Within r²SCAN, NaBiHf2O6 (Fm-3m) is found to have a volume of 13.5 Å³/atom.
MgCd3Cu2O6 (P3m1) (+1.6% (0001) biaxial strain) was studied in PBEsol, where its volume equals 13.6 Å³/atom.
Mg2Cd3ZnTe6 (C222) (ε_[100] = +0.5%, uniaxial) was studied in PET-OMAD-S (machine-learned potential), where its volume equals 32.9 Å³/atom.
InScZnO4 (R3m) was studied in SevenNet-l3i5 (machine-learned potential), where its volume equals 13.1 Å³/atom.